GaSnTaO6 (P-31c); r2SCAN meta-GGA; elastic stiffness constant C11 376 GPa; elastic stiffness constant C12 166 GPa; elastic stiffness constant C13 151 GPa; elastic stiffness constant C33 285 GPa; elastic stiffness constant C44 119 GPa; elastic stiffness constant C15 5.2 GPa
LaO8Sr3Ti2 (P1, triclinic); r2SCAN+U; elastic stiffness constant C44 60.6 GPa; elastic stiffness constant C55 33.7 GPa; elastic stiffness constant C66 84.0 GPa; elastic stiffness constant C14 1.8 GPa; elastic stiffness constant C15 -10.4 GPa; elastic stiffness constant C16 5.2 GPa
ordered La2Ga0.5Al0.5 (C2/m, monoclinic); r2SCAN meta-GGA; elastic stiffness constant C46 0.7 GPa
MnSc3Se6 (R3, rhombohedral); r2SCAN meta-GGA; elastic stiffness constant C11 90.7 GPa; elastic stiffness constant C12 57.4 GPa; elastic stiffness constant C13 50.8 GPa; elastic stiffness constant C33 104 GPa; elastic stiffness constant C44 15.5 GPa; elastic stiffness constant C14 2.7 GPa
Ga6PtRu5 (Immm, orthorhombic); r2SCAN meta-GGA; elastic stiffness constant C11 365 GPa; elastic stiffness constant C12 156 GPa; elastic stiffness constant C13 152 GPa; elastic stiffness constant C22 354 GPa; elastic stiffness constant C23 156 GPa; elastic stiffness constant C33 359 GPa
Ir3Nb2Ru3 (Pmmm, orthorhombic); r2SCAN meta-GGA; elastic stiffness constant C44 234 GPa; elastic stiffness constant C55 236 GPa; elastic stiffness constant C66 231 GPa
alpha-Dy2O7Si2; r2SCAN meta-GGA; elastic stiffness constant C24 -4.1 GPa; elastic stiffness constant C25 -7.6 GPa; elastic stiffness constant C26 -1.7 GPa; elastic stiffness constant C34 1.9 GPa; elastic stiffness constant C35 -11.8 GPa; elastic stiffness constant C36 -1.1 GPa
C26H20N2O2S4 (P-1); r2SCAN+rVV10; elastic stiffness constant C24 -0.6 GPa; elastic stiffness constant C25 -2.6 GPa; elastic stiffness constant C26 2.7 GPa; elastic stiffness constant C34 0.4 GPa; elastic stiffness constant C35 1.9 GPa; elastic stiffness constant C36 0.4 GPa
Tm2V2O7 (Fd-3m); r2SCAN+U; elastic stiffness constant C11 391 GPa; elastic stiffness constant C12 135 GPa; elastic stiffness constant C44 91.7 GPa
MnCrF5 (C2/c); r2SCAN+U; elastic stiffness constant C44 24.7 GPa; elastic stiffness constant C55 68.1 GPa; elastic stiffness constant C66 16.7 GPa; elastic stiffness constant C15 60.5 GPa; elastic stiffness constant C25 -17.9 GPa; elastic stiffness constant C35 -21.3 GPa
GaMgY (P-62m, hexagonal); r2SCAN meta-GGA; elastic stiffness constant C11 125 GPa; elastic stiffness constant C12 26.8 GPa; elastic stiffness constant C13 39.1 GPa; elastic stiffness constant C33 120 GPa; elastic stiffness constant C44 68.1 GPa
AsMnSe (P21/c, monoclinic); r2SCAN meta-GGA; elastic stiffness constant C46 0.4 GPa
CrO3 (C2/c, monoclinic); r2SCAN+rVV10; elastic stiffness constant C11 31.7 GPa; elastic stiffness constant C12 4.9 GPa; elastic stiffness constant C13 20.1 GPa; elastic stiffness constant C22 23.0 GPa; elastic stiffness constant C23 19.9 GPa; elastic stiffness constant C33 87.9 GPa
BPd4 (C2/c, monoclinic); r2SCAN meta-GGA; elastic stiffness constant C11 228 GPa; elastic stiffness constant C12 149 GPa; elastic stiffness constant C13 138 GPa; elastic stiffness constant C22 234 GPa; elastic stiffness constant C23 145 GPa; elastic stiffness constant C33 212 GPa
Mg3CdS4 (P-43m); r2SCAN meta-GGA; elastic stiffness constant C11 74.4 GPa; elastic stiffness constant C12 52.5 GPa; elastic stiffness constant C44 30.0 GPa
Sr4RhAg2 (C2/m); r2SCAN meta-GGA; elastic stiffness constant C46 3.9 GPa
DyPtSi (Pnma, orthorhombic); r2SCAN meta-GGA; elastic stiffness constant C44 92.0 GPa; elastic stiffness constant C55 74.8 GPa; elastic stiffness constant C66 55.7 GPa
Fe2Mn3 (R-3m, rhombohedral); r2SCAN meta-GGA; elastic stiffness constant C11 216 GPa; elastic stiffness constant C12 72.6 GPa; elastic stiffness constant C13 18.7 GPa; elastic stiffness constant C33 250 GPa; elastic stiffness constant C44 53.6 GPa; elastic stiffness constant C14 -43.8 GPa
CaCs4F12Zn3 (R-3m, rhombohedral); r2SCAN meta-GGA; elastic stiffness constant C11 80.5 GPa; elastic stiffness constant C12 32.7 GPa; elastic stiffness constant C13 34.1 GPa; elastic stiffness constant C33 97.6 GPa; elastic stiffness constant C44 20.9 GPa; elastic stiffness constant C14 -0.3 GPa
PdPt4W (Pmmm, orthorhombic); r2SCAN meta-GGA; elastic stiffness constant C11 459 GPa; elastic stiffness constant C12 211 GPa; elastic stiffness constant C13 152 GPa; elastic stiffness constant C22 377 GPa; elastic stiffness constant C23 223 GPa; elastic stiffness constant C33 406 GPa
cubic BaCl2 (Fm-3m, cubic); r2SCAN+rVV10; elastic stiffness constant C11 58.3 GPa; elastic stiffness constant C12 22.5 GPa; elastic stiffness constant C44 11.0 GPa
F5Ni3O (P1, triclinic); r2SCAN+U; elastic stiffness constant C44 44.8 GPa; elastic stiffness constant C55 56.2 GPa; elastic stiffness constant C66 76.6 GPa; elastic stiffness constant C14 8.8 GPa; elastic stiffness constant C15 -17.6 GPa; elastic stiffness constant C16 10.2 GPa
C4H8BNaO4 (C2/c, monoclinic); r2SCAN+rVV10; elastic stiffness constant C11 33.3 GPa; elastic stiffness constant C12 12.5 GPa; elastic stiffness constant C13 9.5 GPa; elastic stiffness constant C22 15.9 GPa; elastic stiffness constant C23 12.1 GPa; elastic stiffness constant C33 39.0 GPa
H4O4P2Zn (Pmma, orthorhombic); r2SCAN+rVV10; elastic stiffness constant C44 3.4 GPa; elastic stiffness constant C55 26.7 GPa; elastic stiffness constant C66 9.8 GPa
BaRh4P2 (P42/mnm); r2SCAN meta-GGA; elastic stiffness constant C11 167 GPa; elastic stiffness constant C12 143 GPa; elastic stiffness constant C13 135 GPa; elastic stiffness constant C33 261 GPa; elastic stiffness constant C44 66.9 GPa; elastic stiffness constant C66 91.3 GPa
B2CaF8 (C2/c, monoclinic); r2SCAN meta-GGA; elastic stiffness constant C46 0.6 GPa
AgO8PdS2 (P-1, triclinic); r2SCAN meta-GGA; elastic stiffness constant C24 -1.9 GPa; elastic stiffness constant C25 5.2 GPa; elastic stiffness constant C26 -0.8 GPa; elastic stiffness constant C34 5.8 GPa; elastic stiffness constant C35 3.1 GPa; elastic stiffness constant C36 0.5 GPa
O6RuSr3 (R-3, rhombohedral); r2SCAN meta-GGA; elastic stiffness constant C11 155 GPa; elastic stiffness constant C12 75.2 GPa; elastic stiffness constant C13 77.7 GPa; elastic stiffness constant C33 121 GPa; elastic stiffness constant C44 26.7 GPa; elastic stiffness constant C14 2.5 GPa
C16H10Br12 (P-1, triclinic); r2SCAN+rVV10; elastic stiffness constant C45 -0.9 GPa; elastic stiffness constant C46 0.7 GPa; elastic stiffness constant C56 -0.2 GPa
B2Ir (Pmmn, orthorhombic); r2SCAN meta-GGA; elastic stiffness constant C11 374 GPa; elastic stiffness constant C12 248 GPa; elastic stiffness constant C13 150 GPa; elastic stiffness constant C22 439 GPa; elastic stiffness constant C23 171 GPa; elastic stiffness constant C33 709 GPa
IrSn4Y2 (Amm2, orthorhombic); r2SCAN meta-GGA; elastic stiffness constant C11 130 GPa; elastic stiffness constant C12 47.8 GPa; elastic stiffness constant C13 61.6 GPa; elastic stiffness constant C22 119 GPa; elastic stiffness constant C23 62.7 GPa; elastic stiffness constant C33 96.2 GPa
GeOS2Sr (P212121, orthorhombic); r2SCAN meta-GGA; elastic stiffness constant C44 22.4 GPa; elastic stiffness constant C55 26.2 GPa; elastic stiffness constant C66 20.7 GPa